Relaxed structures from a DFT study of Zr on Ge's site in Ge4SeS3 (P-1)

They can include metastable forms and reference structures, such as a clean host or a free molecule. Learned potentials proposed many of the starting structures, and made any amorphous part.

A periodic cell (Ge31S24Se8Zr, charge +1, atomic moments summing to 0.6 μB), relaxed in r2SCAN+rVV10 with forces of up to 0.14 eV/Å left:
64
Lattice="2.3529 -11.3034 -0.0003 -11.5463 -0.0593 -0.0006 -3.515 2.8268 -10.6645" pbc="T T T"
Ge -12.669 -7.337 -9.626
Ge -5.808 1.051 -9.547
Ge -6.866 -7.251 -9.38
Ge -10.319 -4.588 -9.361
Ge -13.752 -1.859 -9.44
Ge -8.076 -1.773 -9.437
Ge -11.428 0.99 -9.392
S -3.531 -7.767 -9.31
Ge -4.712 -4.637 -9.333
S -9.157 -7.832 -9.164
S -4.629 -2.278 -9.158
S -12.731 -4.973 -9.092
S -10.443 -2.182 -9.079
S -13.837 0.584 -9.138
S -8.153 0.662 -9.107
S -7.055 -4.906 -8.916
S -5.183 0.666 -7.171
Se -0.61 -7.782 -7.098
S -4.03 -5.022 -7.089
Se -6.363 -7.778 -6.989
S -9.886 -4.989 -6.982
S -10.955 0.645 -7.008
Ge -3.86 -7.41 -6.859
Se -7.577 -2.073 -6.922
Se -1.784 -2.12 -6.913
Ge -9.676 -7.401 -6.758
Ge -5.057 -1.714 -6.76
Ge -2.812 1.01 -6.805
Ge -1.631 -4.644 -6.719
Ge -10.818 -1.758 -6.698
Ge -8.575 0.987 -6.725
Ge -7.538 -4.579 -6.522
Ge -3.999 -9.557 -4.013
Ge -1.822 -6.879 -4
Ge -11.113 -3.876 -3.991
Ge -8.876 -1.098 -3.973
Ge -7.636 -6.818 -3.912
Ge -5.254 -3.904 -3.946
Ge -9.892 -9.516 -3.841
Se -10.899 -6.401 -3.78
Se -5.121 -6.426 -3.752
Ge -3.096 -1.139 -3.836
Se -6.357 -0.767 -3.766
S -8.737 -3.508 -3.688
Se -12.152 -0.737 -3.665
S -1.642 -9.25 -3.565
S -7.482 -9.199 -3.557
S -2.886 -3.567 -3.576
S -4.379 -9.217 -1.602
S -2.191 -6.549 -1.579
S -8.044 -6.321 -1.578
S -5.811 -3.567 -1.609
S 0.02 -3.51 -1.584
S -9.225 -0.734 -1.571
S 1.107 -9.034 -1.491
S -3.576 -0.69 -1.476
Ge -4.587 -6.815 -1.277
Ge -10.42 -6.713 -1.263
Ge -8.179 -3.923 -1.329
Ge -5.902 -1.165 -1.256
Ge -6.877 -9.662 -1.207
Ge -2.309 -4 -1.232
Ge -11.601 -1.157 -1.202
Zr -1.406 -9.445 -0.923

A periodic cell (Ge31S24Se8Zr, atomic moments summing to 1.2 μB), relaxed in r2SCAN+rVV10 with forces of up to 0.11 eV/Å left:
64
Lattice="2.3529 -11.3034 -0.0003 -11.5463 -0.0593 -0.0006 -3.515 2.8268 -10.6645" pbc="T T T"
Zr -12.496 -7.383 -9.885
Ge -7.033 -7.363 -9.522
Ge -10.313 -4.573 -9.383
Ge -4.524 -4.616 -9.395
Ge -8.038 -1.753 -9.433
Ge -2.261 -1.754 -9.449
Ge -11.529 1.03 -9.353
Ge -5.707 1.022 -9.409
S -3.428 -7.898 -9.218
S -12.641 -4.919 -9.159
S -9.499 -7.847 -9.139
S -6.932 -4.979 -9.104
S -4.621 -2.206 -9.107
S -10.39 -2.134 -9.093
S -8.108 0.64 -9.096
S -13.898 0.652 -9.098
Se -0.695 -7.732 -7.129
S -3.96 -5.042 -7.068
Se -6.435 -7.779 -7.033
S -9.796 -5.002 -7.012
S -5.186 0.636 -7.034
S -10.995 0.655 -6.997
Ge -3.862 -7.447 -6.865
Se -7.508 -2.156 -6.949
Se -1.772 -2.085 -6.948
Ge -1.575 -4.634 -6.778
Ge -9.77 -7.408 -6.72
Ge -7.415 -4.684 -6.721
Ge -4.997 -1.758 -6.731
Ge -10.81 -1.749 -6.739
Ge -8.624 1.026 -6.748
Ge -2.841 1.08 -6.705
Ge -8.762 -1.207 -4.118
Ge -11.096 -3.897 -3.954
Ge -5.299 -3.871 -4.007
Ge -3.057 -1.093 -3.975
Ge -4.109 -9.54 -3.941
Ge -7.711 -6.761 -3.936
Ge -1.926 -6.77 -3.936
Ge -9.925 -9.534 -3.819
Se -5.193 -6.404 -3.764
Se -6.267 -0.757 -3.78
Se -10.963 -6.438 -3.706
S -8.691 -3.596 -3.718
S -2.927 -3.5 -3.69
S -7.559 -9.186 -3.605
Se -12.088 -0.74 -3.649
S -1.763 -9.154 -3.54
S -9.115 -0.806 -1.729
S -8.07 -6.321 -1.569
S -2.342 -6.312 -1.583
S -5.777 -3.541 -1.629
S -0.001 -3.496 -1.56
S -3.447 -0.715 -1.592
S -4.718 -9.193 -1.544
Ge -7.031 -9.759 -1.363
S 1.219 -9.147 -1.379
Ge -4.73 -6.722 -1.25
Ge -8.176 -3.891 -1.335
Ge -2.418 -3.875 -1.306
Ge -5.834 -1.135 -1.269
Ge -10.435 -6.663 -1.185
Ge -11.471 -1.104 -1.242
Ge -1.212 -9.639 -1.147

A periodic cell (Ge71S54Se18Zr, atomic moments summing to 1.1 μB), relaxed in r2SCAN+rVV10:
144
Lattice="6.8548 8.5378 -10.6638 6.9353 8.5062 10.6651 10.3842 -8.4173 -10.6642" pbc="T T T"
Se 17.733 0.826 -17.861
Ge 14.594 1.133 -17.493
Ge 14.265 -0.912 -14.655
Ge 13.099 4.731 -14.651
Ge 16.477 1.861 -14.646
Ge 18.866 4.776 -14.638
Se 14.378 -3.44 -14.379
S 16.635 -0.551 -14.352
Se 13.213 2.208 -14.427
S 15.466 5.099 -14.333
S 21.24 5.15 -14.298
S 13.775 -0.576 -12.286
S 10.3 2.223 -12.253
S 16.076 2.256 -12.27
S 12.594 5.044 -12.284
S 18.358 5.056 -12.267
S 11.491 -3.387 -12.208
Ge 11.391 -0.96 -11.961
Ge 10.207 4.652 -11.999
Ge 15.971 4.669 -11.975
Ge 13.704 1.838 -11.94
Ge 12.536 7.456 -11.938
Ge 18.292 7.465 -11.879
Zr 10.492 -7.263 -9.946
Ge 12.813 -4.434 -9.371
Ge 9.34 -1.678 -9.395
Ge 15.098 -1.603 -9.381
Ge 8.156 3.924 -9.383
Ge 13.897 4.008 -9.393
Ge 19.665 4.007 -9.395
Ge 10.426 6.779 -9.351
Ge 21.98 6.836 -9.404
Ge 11.646 1.16 -9.336
Ge 17.419 1.166 -9.334
Ge 16.217 6.803 -9.349
S 21.85 9.226 -9.21
S 10.483 -4.81 -9.117
S 12.74 -2 -9.071
S 11.524 3.582 -9.079
S 17.293 3.578 -9.069
S 13.834 6.419 -9.064
S 19.584 6.407 -9.064
S 10.157 9.227 -9.146
S 16.103 9.23 -9.107
S 9.265 0.746 -9.045
S 15.036 0.804 -9.036
S 8.082 6.332 -9.035
S 7.613 -4.998 -7.039
S 6.402 0.673 -7.003
S 12.161 0.758 -6.97
S 5.183 6.341 -7.034
S 10.956 6.393 -7.003
S 16.736 6.393 -6.987
Se 13.117 9.282 -7.025
Se 18.971 9.278 -6.966
Se 9.809 -2.072 -6.908
Se 8.612 3.575 -6.896
Se 14.376 3.632 -6.9
Ge 9.806 9.64 -6.751
Ge 15.643 9.646 -6.762
Ge 9.993 -4.616 -6.741
Ge 6.557 -1.73 -6.718
Ge 12.317 -1.653 -6.707
Ge 8.773 1.047 -6.679
Ge 14.528 1.112 -6.671
Ge 5.357 3.946 -6.726
Ge 11.121 3.985 -6.712
Ge 16.889 3.994 -6.707
Ge 7.534 6.768 -6.683
Ge 13.315 6.779 -6.708
Ge 19.106 6.759 -6.71
Ge 8.487 -1.031 -3.964
Ge 5.033 1.844 -3.952
Ge 9.636 7.535 -3.981
Ge 15.418 7.54 -3.96
Ge 17.633 10.317 -3.959
Ge 14.242 -0.985 -3.901
Ge 10.868 1.87 -3.934
Ge 16.574 1.914 -3.852
Ge 7.249 4.636 -3.925
Ge 13.055 4.628 -3.9
Ge 18.803 4.708 -3.903
Ge 11.843 10.321 -3.947
Ge 14.243 13.248 -3.934
Se 5.257 -0.678 -3.777
Se 8.606 10.661 -3.771
Se 10.999 -0.649 -3.702
Se 9.768 5.008 -3.724
Se 15.557 5.019 -3.65
S 12.006 7.911 -3.672
S 17.79 7.908 -3.657
Se 14.353 10.724 -3.738
S 16.64 13.516 -3.71
Se 16.75 -0.573 -3.591
S 7.378 2.229 -3.621
S 13.227 2.237 -3.553
S 18.932 2.27 -3.604
S 2.424 -0.756 -1.716
S 8.059 -0.638 -1.593
S 4.452 2.164 -1.553
S 10.307 2.204 -1.584
S 6.833 5.037 -1.563
S 12.617 5.078 -1.556
S 9.146 7.855 -1.614
S 14.908 7.9 -1.606
S 11.461 10.721 -1.578
S 13.816 -0.622 -1.538
S 13.776 13.593 -1.533
Ge 2.138 1.606 -1.367
S 16.138 2.261 -1.418
Ge 7.934 1.769 -1.275
Ge 6.755 7.469 -1.317
Ge 12.517 7.506 -1.312
Ge 9.083 10.275 -1.269
Ge 14.858 10.314 -1.257
Ge 11.366 13.152 -1.269
Ge 13.692 1.777 -1.164
Ge 4.448 4.628 -1.213
Ge 10.245 4.631 -1.241
Ge 13.891 16.005 -1.179
Ge 16.062 4.735 -1.141
Ge 5.732 1.175 1.14
Ge 11.624 1.134 1.232
Ge 10.473 6.793 1.232
Ge 8.181 3.935 1.28
Ge 13.993 3.958 1.304
Ge 12.815 9.601 1.308
S 5.781 3.572 1.583
S 11.595 3.553 1.598
S 8.104 6.359 1.567
S 13.897 6.379 1.581
S 10.421 9.206 1.597
S 12.703 12.017 1.585
S 8.704 3.513 3.633
S 2.927 3.52 3.65
Se 10.973 6.381 3.717
S 7.569 9.147 3.685
Se 5.199 6.384 3.763
Se 9.777 12.04 3.752
Ge 7.714 6.739 3.936
Ge 5.296 3.845 3.964
Ge 11.082 3.849 3.955
Ge 9.938 9.515 3.959
Ge 9.711 7.364 6.561

A periodic cell (Ge71S54Se18Zr, charge +2), relaxed in r2SCAN+rVV10:
144
Lattice="6.8548 8.5378 -10.6638 6.9353 8.5062 10.6651 10.3842 -8.4173 -10.6642" pbc="T T T"
Se 17.734 0.878 -17.655
Ge 14.609 1.117 -17.443
Ge 14.263 -0.899 -14.607
Ge 16.479 1.859 -14.586
Ge 13.101 4.725 -14.635
Ge 18.84 4.758 -14.611
Se 13.222 2.202 -14.403
S 16.635 -0.544 -14.314
S 15.465 5.097 -14.325
S 21.216 5.127 -14.301
S 12.603 5.041 -12.262
S 11.55 -3.413 -12.183
S 13.789 -0.578 -12.234
S 10.325 2.224 -12.247
S 16.077 2.26 -12.228
S 18.354 5.055 -12.235
Ge 10.226 4.643 -11.978
Ge 15.961 4.677 -11.955
Ge 11.413 -0.972 -11.924
Ge 13.703 1.84 -11.903
Ge 12.537 7.445 -11.913
Ge 18.295 7.457 -11.863
Zr 10.77 -7.563 -9.703
Ge 7.99 4.038 -9.503
Ge 9.297 -1.647 -9.418
Ge 15.099 -1.6 -9.378
Ge 13.878 4.016 -9.378
Ge 19.632 3.996 -9.37
Ge 12.948 -4.455 -9.334
Ge 11.627 1.171 -9.329
Ge 17.391 1.177 -9.312
Ge 21.977 6.698 -9.325
Ge 16.203 6.807 -9.329
Ge 10.355 6.87 -9.335
S 22.069 9.123 -9.15
S 10.598 -5.054 -9.15
S 12.731 -2.054 -9.054
S 9.235 0.766 -9.052
S 11.5 3.591 -9.077
S 13.811 6.43 -9.065
S 7.936 6.633 -9.073
S 16.094 9.238 -9.08
S 10.074 9.29 -9.087
S 15.008 0.798 -9.024
S 17.266 3.588 -9.027
S 19.588 6.406 -9.038
S 7.648 -5.03 -7.067
Se 9.81 -2.106 -6.958
S 6.371 0.697 -6.987
S 12.14 0.745 -6.968
Se 8.543 3.679 -7.004
S 10.897 6.438 -7.007
S 16.718 6.406 -6.961
Se 13.097 9.304 -7.013
Se 19.011 9.276 -6.961
Se 14.345 3.638 -6.881
S 5.155 6.31 -6.946
Ge 9.999 -4.648 -6.764
Ge 6.545 -1.715 -6.686
Ge 12.302 -1.658 -6.69
Ge 8.72 1.133 -6.695
Ge 14.504 1.115 -6.657
Ge 5.332 3.904 -6.663
Ge 11.055 4.029 -6.723
Ge 16.852 4.008 -6.663
Ge 13.277 6.789 -6.713
Ge 19.092 6.757 -6.674
Ge 15.637 9.656 -6.729
Ge 7.496 6.77 -6.634
Ge 9.855 9.687 -6.643
Ge 8.483 -1.041 -3.955
Ge 17.656 10.295 -3.954
Ge 14.185 -1.008 -3.911
Ge 5.031 1.847 -3.939
Ge 10.89 1.874 -3.889
Ge 7.275 4.634 -3.906
Ge 13.098 4.605 -3.854
Ge 18.824 4.719 -3.894
Ge 9.652 7.524 -3.932
Ge 15.43 7.514 -3.898
Ge 11.864 10.299 -3.91
Ge 14.251 13.22 -3.946
Ge 16.568 1.937 -3.774
Se 5.231 -0.68 -3.747
Se 10.992 -0.657 -3.693
Se 16.722 -0.595 -3.68
Se 4.015 4.984 -3.699
Se 9.788 4.996 -3.704
Se 8.608 10.649 -3.721
Se 14.37 10.709 -3.682
S 16.633 13.524 -3.686
S 7.381 2.227 -3.607
S 18.949 2.279 -3.579
Se 15.595 4.99 -3.562
S 12.021 7.898 -3.634
S 17.802 7.891 -3.623
S 13.258 2.215 -3.494
S 2.327 -0.705 -1.669
S 8.052 -0.643 -1.58
S 9.171 7.837 -1.568
S 11.469 10.719 -1.553
S 13.837 -0.664 -1.524
S 4.479 2.175 -1.517
S 10.314 2.193 -1.536
S 6.86 5.027 -1.548
S 12.636 5.061 -1.514
S 14.93 7.896 -1.534
S 13.734 13.602 -1.522
Ge 2.187 1.675 -1.354
Ge 7.942 1.764 -1.261
S 16.228 2.136 -1.339
Ge 6.781 7.456 -1.277
Ge 12.529 7.489 -1.27
Ge 11.296 13.139 -1.272
Ge 13.77 15.947 -1.321
Ge 10.257 4.624 -1.207
Ge 4.474 4.653 -1.206
Ge 9.094 10.251 -1.217
Ge 14.897 10.3 -1.205
Ge 13.759 1.72 -1.118
Ge 16.155 4.627 -1.054
Ge 11.614 1.143 1.234
Ge 5.766 1.237 1.15
Ge 8.216 3.949 1.31
Ge 13.956 3.98 1.272
Ge 10.477 6.788 1.265
Ge 12.781 9.591 1.315
S 5.806 3.594 1.605
S 11.579 3.558 1.606
S 8.107 6.362 1.595
S 13.866 6.393 1.604
S 10.4 9.197 1.611
S 12.625 12.023 1.601
S 2.964 3.542 3.711
S 8.722 3.518 3.67
S 7.551 9.154 3.707
Se 5.194 6.394 3.776
Se 10.967 6.382 3.759
Se 9.757 12.031 3.781
Ge 11.106 3.847 3.985
Ge 5.344 3.868 4.008
Ge 7.7 6.755 3.955
Ge 9.917 9.511 3.977
Ge 9.696 7.367 6.565

A periodic cell (Ge71S54Se18Zr, atomic moments summing to 1.2 μB), relaxed in r2SCAN+rVV10:
144
Lattice="6.8548 8.5378 -10.6638 6.9353 8.5062 10.6651 10.3842 -8.4173 -10.6642" pbc="T T T"
Se 17.733 0.823 -17.863
Ge 14.585 1.138 -17.483
Ge 14.254 -0.907 -14.65
Ge 16.483 1.854 -14.647
Ge 13.087 4.735 -14.648
Ge 18.86 4.778 -14.635
Se 14.377 -3.439 -14.385
S 16.628 -0.554 -14.355
Se 13.216 2.208 -14.429
S 15.459 5.09 -14.336
S 21.238 5.146 -14.302
S 13.773 -0.581 -12.275
S 10.302 2.222 -12.266
S 16.077 2.26 -12.276
S 12.595 5.047 -12.275
S 18.364 5.064 -12.259
S 11.497 -3.389 -12.218
Ge 11.386 -0.962 -11.961
Ge 10.207 4.649 -11.997
Ge 15.975 4.675 -11.976
Ge 13.702 1.832 -11.94
Ge 12.536 7.458 -11.937
Ge 18.29 7.472 -11.879
Zr 10.495 -7.263 -9.948
Ge 12.819 -4.437 -9.374
Ge 9.339 -1.677 -9.398
Ge 15.096 -1.615 -9.383
Ge 8.159 3.925 -9.392
Ge 13.899 4.003 -9.398
Ge 19.672 4.008 -9.399
Ge 10.427 6.775 -9.352
Ge 16.216 6.804 -9.353
Ge 21.976 6.831 -9.404
Ge 11.647 1.156 -9.338
Ge 17.417 1.166 -9.332
S 21.853 9.225 -9.197
S 10.483 -4.809 -9.126
S 12.733 -2.005 -9.064
S 9.265 0.743 -9.051
S 11.519 3.579 -9.07
S 17.297 3.58 -9.059
S 13.83 6.415 -9.07
S 19.58 6.406 -9.074
S 10.168 9.222 -9.138
S 16.089 9.231 -9.099
S 15.034 0.789 -9.046
S 8.079 6.332 -9.048
S 7.611 -4.995 -7.034
S 6.404 0.678 -6.998
S 12.163 0.762 -6.969
S 5.184 6.343 -7.034
S 10.959 6.396 -7.001
S 16.739 6.398 -6.988
Se 13.122 9.289 -7.011
Se 9.814 -2.07 -6.91
Se 8.612 3.569 -6.903
Se 14.376 3.637 -6.9
Se 18.971 9.278 -6.947
Ge 9.992 -4.615 -6.751
Ge 6.55 -1.725 -6.717
Ge 12.315 -1.648 -6.699
Ge 8.777 1.04 -6.683
Ge 14.534 1.112 -6.677
Ge 5.352 3.949 -6.722
Ge 11.117 3.989 -6.702
Ge 16.885 4.001 -6.698
Ge 7.537 6.765 -6.694
Ge 13.32 6.779 -6.708
Ge 19.113 6.757 -6.711
Ge 9.805 9.647 -6.747
Ge 15.642 9.651 -6.746
Ge 8.486 -1.041 -3.966
Ge 5.025 1.845 -3.951
Ge 9.631 7.537 -3.975
Ge 15.411 7.552 -3.952
Ge 11.855 10.32 -3.952
Ge 17.638 10.315 -3.968
Ge 14.242 -0.99 -3.908
Ge 10.859 1.874 -3.932
Ge 7.247 4.628 -3.935
Ge 13.059 4.629 -3.907
Ge 18.805 4.704 -3.913
Ge 14.237 13.247 -3.931
Se 5.258 -0.681 -3.78
Ge 16.57 1.914 -3.841
Se 8.608 10.659 -3.771
Se 10.996 -0.651 -3.711
Se 9.759 5.007 -3.724
Se 15.56 5.027 -3.652
S 12.004 7.912 -3.671
S 17.788 7.909 -3.658
Se 14.364 10.719 -3.74
S 16.637 13.51 -3.71
Se 16.753 -0.581 -3.598
S 7.374 2.223 -3.625
S 13.222 2.237 -3.559
S 18.932 2.266 -3.601
S 2.424 -0.753 -1.72
S 8.063 -0.635 -1.595
S 10.313 2.208 -1.575
S 6.842 5.038 -1.571
S 12.622 5.076 -1.562
S 9.146 7.858 -1.604
S 14.91 7.907 -1.592
S 11.462 10.72 -1.585
S 13.819 -0.621 -1.542
S 4.459 2.167 -1.548
S 13.778 13.595 -1.534
Ge 2.141 1.608 -1.358
S 16.131 2.273 -1.41
Ge 7.937 1.774 -1.277
Ge 6.752 7.469 -1.317
Ge 12.519 7.505 -1.312
Ge 9.083 10.277 -1.267
Ge 14.857 10.317 -1.252
Ge 11.372 13.151 -1.273
Ge 13.689 1.78 -1.168
Ge 4.453 4.626 -1.221
Ge 10.247 4.633 -1.24
Ge 13.885 16.01 -1.178
Ge 16.061 4.748 -1.145
Ge 5.741 1.168 1.148
Ge 11.618 1.13 1.245
Ge 10.474 6.79 1.231
Ge 8.181 3.938 1.282
Ge 13.99 3.96 1.305
Ge 12.816 9.602 1.309
S 11.593 3.549 1.589
S 5.781 3.565 1.575
S 8.101 6.362 1.573
S 13.894 6.379 1.586
S 10.421 9.199 1.588
S 12.705 12.018 1.591
S 8.703 3.515 3.637
S 2.926 3.525 3.653
Se 10.972 6.381 3.718
S 7.573 9.151 3.688
Se 5.199 6.387 3.767
Se 9.777 12.038 3.752
Ge 7.712 6.743 3.943
Ge 5.3 3.843 3.959
Ge 11.085 3.847 3.95
Ge 9.946 9.511 3.953
Ge 9.715 7.357 6.56

A periodic cell (Ge71S54Se18Zr, charge +1, atomic moments summing to 0.6 μB), relaxed in r2SCAN+rVV10:
144
Lattice="6.8548 8.5378 -10.6638 6.9353 8.5062 10.6651 10.3842 -8.4173 -10.6642" pbc="T T T"
Se 17.743 0.871 -17.701
Ge 14.588 1.13 -17.446
Ge 14.257 -0.912 -14.625
Ge 16.479 1.858 -14.614
Ge 13.094 4.727 -14.646
Ge 18.851 4.767 -14.627
Se 13.226 2.2 -14.416
S 16.629 -0.549 -14.33
S 15.463 5.093 -14.335
S 21.227 5.14 -14.303
S 10.323 2.209 -12.252
S 12.606 5.043 -12.272
S 18.361 5.06 -12.251
S 11.532 -3.409 -12.189
S 13.784 -0.584 -12.249
S 16.081 2.261 -12.246
Ge 10.225 4.637 -11.995
Ge 15.968 4.68 -11.968
Ge 11.404 -0.973 -11.935
Ge 13.706 1.833 -11.919
Ge 12.543 7.451 -11.931
Ge 18.29 7.464 -11.875
Zr 10.648 -7.463 -9.783
Ge 8.029 4.056 -9.48
Ge 12.87 -4.45 -9.356
Ge 9.31 -1.647 -9.401
Ge 15.091 -1.613 -9.381
Ge 13.89 4.005 -9.388
Ge 19.645 4.002 -9.376
Ge 10.385 6.849 -9.359
Ge 11.642 1.165 -9.335
Ge 17.402 1.168 -9.32
Ge 16.207 6.798 -9.335
Ge 21.959 6.777 -9.347
S 10.542 -4.952 -9.137
S 12.727 -2.032 -9.057
S 9.249 0.771 -9.057
S 11.511 3.585 -9.076
S 13.817 6.42 -9.066
S 7.983 6.575 -9.076
S 16.091 9.226 -9.084
S 21.956 9.161 -9.141
S 10.139 9.259 -9.088
S 15.019 0.789 -9.032
S 17.277 3.581 -9.037
S 19.566 6.401 -9.045
S 7.614 -5.004 -7.045
S 6.379 0.703 -7
S 12.15 0.754 -6.968
Se 8.559 3.659 -6.985
S 5.168 6.326 -6.974
S 10.928 6.421 -7.016
S 16.72 6.399 -6.966
Se 13.121 9.297 -6.993
Se 9.808 -2.076 -6.937
Se 14.353 3.636 -6.887
Se 18.985 9.276 -6.943
Ge 9.981 -4.628 -6.769
Ge 6.545 -1.708 -6.701
Ge 12.307 -1.652 -6.695
Ge 8.732 1.121 -6.699
Ge 14.516 1.112 -6.665
Ge 5.336 3.928 -6.685
Ge 11.071 4.019 -6.719
Ge 16.861 4.002 -6.675
Ge 7.516 6.778 -6.654
Ge 13.299 6.78 -6.709
Ge 19.095 6.752 -6.682
Ge 15.651 9.649 -6.731
Ge 9.848 9.677 -6.664
Ge 8.486 -1.039 -3.962
Ge 17.653 10.296 -3.958
Ge 14.211 -0.996 -3.908
Ge 5.023 1.838 -3.939
Ge 10.876 1.876 -3.91
Ge 7.258 4.63 -3.918
Ge 13.086 4.614 -3.871
Ge 18.817 4.694 -3.891
Ge 9.646 7.533 -3.947
Ge 15.431 7.522 -3.914
Ge 11.862 10.316 -3.921
Ge 14.261 13.218 -3.945
Se 5.261 -0.689 -3.775
Ge 16.578 1.926 -3.787
Se 10.998 -0.655 -3.708
Se 16.746 -0.594 -3.67
Se 4.005 4.969 -3.704
Se 9.771 5.003 -3.714
Se 8.607 10.655 -3.736
Se 14.371 10.707 -3.691
S 16.651 13.493 -3.711
S 7.374 2.224 -3.62
S 18.945 2.259 -3.563
Se 15.583 5.001 -3.587
S 12.016 7.911 -3.643
S 17.802 7.889 -3.635
S 13.241 2.223 -3.517
S 2.399 -0.76 -1.741
S 8.065 -0.636 -1.59
S 10.318 2.206 -1.554
S 6.855 5.03 -1.557
S 9.155 7.849 -1.583
S 14.923 7.89 -1.551
S 11.464 10.728 -1.559
S 13.828 -0.647 -1.53
S 4.477 2.158 -1.522
S 12.629 5.07 -1.532
S 13.755 13.607 -1.528
Ge 2.185 1.594 -1.329
Ge 7.944 1.773 -1.272
S 16.186 2.174 -1.349
Ge 6.764 7.46 -1.293
Ge 12.522 7.496 -1.28
Ge 11.322 13.155 -1.27
Ge 13.855 15.966 -1.297
Ge 4.467 4.63 -1.204
Ge 10.251 4.633 -1.222
Ge 9.086 10.268 -1.236
Ge 14.89 10.296 -1.208
Ge 13.724 1.741 -1.134
Ge 16.126 4.661 -1.074
Ge 11.616 1.126 1.248
Ge 5.755 1.196 1.173
Ge 10.471 6.789 1.242
Ge 8.201 3.933 1.299
Ge 13.969 3.968 1.295
Ge 12.793 9.61 1.304
S 11.585 3.545 1.599
S 5.8 3.576 1.597
S 8.102 6.354 1.581
S 13.876 6.388 1.599
S 10.408 9.199 1.594
S 12.643 12.035 1.595
S 2.953 3.538 3.684
S 8.716 3.511 3.658
Se 10.973 6.381 3.731
S 7.563 9.15 3.699
Se 5.201 6.393 3.769
Se 9.762 12.03 3.772
Ge 7.71 6.747 3.945
Ge 11.098 3.847 3.968
Ge 5.325 3.863 3.985
Ge 9.933 9.507 3.962
Ge 9.731 7.337 6.531

A periodic cell (Ge71S54Se18Zr, atomic moments summing to 1.1 μB), relaxed in r2SCAN+rVV10:
144
Lattice="6.8548 8.5378 -10.6638 6.9353 8.5062 10.6651 10.3842 -8.4173 -10.6642" pbc="T T T"
Se 17.74 0.823 -17.891
Ge 14.602 1.136 -17.498
Ge 14.268 -0.906 -14.656
Ge 16.483 1.868 -14.646
Ge 13.099 4.738 -14.649
Ge 18.869 4.782 -14.638
Se 14.374 -3.432 -14.378
S 16.639 -0.543 -14.354
Se 13.217 2.217 -14.427
S 15.466 5.102 -14.331
S 21.24 5.158 -14.295
S 13.775 -0.571 -12.287
S 10.301 2.224 -12.251
S 16.077 2.257 -12.271
S 12.593 5.046 -12.283
S 18.356 5.055 -12.27
S 11.491 -3.38 -12.209
Ge 11.391 -0.951 -11.965
Ge 10.208 4.654 -12.002
Ge 15.971 4.668 -11.978
Ge 13.705 1.842 -11.945
Ge 12.538 7.456 -11.94
Ge 18.287 7.464 -11.879
Zr 10.437 -7.244 -9.97
Ge 12.828 -4.428 -9.369
Ge 9.355 -1.684 -9.386
Ge 15.114 -1.602 -9.373
Ge 8.18 3.908 -9.373
Ge 13.909 4.004 -9.391
Ge 19.674 4.004 -9.394
Ge 10.448 6.766 -9.351
Ge 21.977 6.837 -9.411
Ge 11.659 1.157 -9.329
Ge 17.429 1.166 -9.33
Ge 16.226 6.802 -9.35
S 10.2 9.222 -9.156
S 21.825 9.228 -9.218
S 10.492 -4.8 -9.117
S 12.755 -1.998 -9.066
S 11.534 3.578 -9.078
S 17.302 3.576 -9.069
S 13.845 6.414 -9.063
S 19.585 6.402 -9.066
S 16.115 9.229 -9.109
S 9.279 0.74 -9.039
S 15.048 0.803 -9.032
S 8.102 6.312 -9.039
S 7.622 -4.998 -7.045
S 6.415 0.662 -6.999
S 12.17 0.752 -6.966
S 5.193 6.343 -7.043
S 10.969 6.386 -7.001
S 16.74 6.389 -6.987
Se 13.132 9.283 -7.025
Se 18.98 9.28 -6.965
Se 9.82 -2.077 -6.899
Se 8.624 3.557 -6.89
Se 14.382 3.624 -6.899
Ge 9.815 9.637 -6.771
Ge 15.656 9.646 -6.763
Ge 10.002 -4.622 -6.745
Ge 6.567 -1.74 -6.717
Ge 12.325 -1.659 -6.704
Ge 8.787 1.032 -6.673
Ge 14.536 1.109 -6.668
Ge 5.367 3.947 -6.729
Ge 11.133 3.976 -6.709
Ge 16.894 3.991 -6.707
Ge 7.546 6.767 -6.695
Ge 13.327 6.779 -6.706
Ge 19.111 6.76 -6.713
Ge 8.488 -1.031 -3.966
Ge 5.031 1.849 -3.951
Ge 9.638 7.54 -3.982
Ge 15.418 7.547 -3.962
Ge 17.637 10.325 -3.956
Ge 14.237 -0.979 -3.905
Ge 10.863 1.871 -3.938
Ge 16.571 1.914 -3.868
Ge 7.243 4.644 -3.924
Ge 13.051 4.641 -3.903
Ge 18.798 4.718 -3.901
Ge 11.847 10.338 -3.947
Ge 14.241 13.263 -3.928
Se 5.259 -0.674 -3.778
Se 8.611 10.666 -3.777
Se 10.998 -0.648 -3.701
Se 9.764 5.013 -3.721
Se 15.557 5.024 -3.654
S 12.009 7.926 -3.674
S 17.793 7.916 -3.659
Se 14.355 10.74 -3.735
S 16.64 13.526 -3.709
Se 16.744 -0.566 -3.587
S 7.375 2.236 -3.62
S 13.222 2.247 -3.572
S 18.927 2.278 -3.601
S 2.417 -0.746 -1.715
S 8.06 -0.637 -1.594
S 4.444 2.169 -1.552
S 10.306 2.207 -1.589
S 6.828 5.045 -1.562
S 12.614 5.085 -1.56
S 9.147 7.861 -1.615
S 14.907 7.904 -1.608
S 11.46 10.729 -1.578
S 13.805 -0.614 -1.546
S 13.776 13.612 -1.53
Ge 2.125 1.617 -1.365
S 16.117 2.277 -1.433
Ge 7.935 1.77 -1.274
Ge 6.755 7.478 -1.317
Ge 12.513 7.514 -1.318
Ge 9.081 10.283 -1.274
Ge 14.858 10.315 -1.255
Ge 11.366 13.162 -1.266
Ge 13.675 1.787 -1.184
Ge 4.442 4.632 -1.215
Ge 10.242 4.635 -1.24
Ge 13.889 16.02 -1.174
Ge 16.06 4.74 -1.146
Ge 5.755 1.17 1.139
Ge 11.634 1.138 1.234
Ge 10.479 6.799 1.234
Ge 8.185 3.938 1.277
Ge 14 3.957 1.301
Ge 12.828 9.597 1.314
S 5.789 3.574 1.579
S 11.605 3.557 1.598
S 8.11 6.365 1.568
S 13.909 6.376 1.583
S 10.432 9.209 1.603
S 12.722 12.009 1.585
S 2.932 3.519 3.648
S 8.71 3.515 3.631
Se 10.98 6.38 3.719
S 7.579 9.144 3.684
Se 5.207 6.382 3.768
Se 9.786 12.038 3.753
Ge 7.723 6.736 3.938
Ge 5.303 3.841 3.957
Ge 11.087 3.847 3.955
Ge 9.947 9.514 3.964
Ge 9.712 7.374 6.566
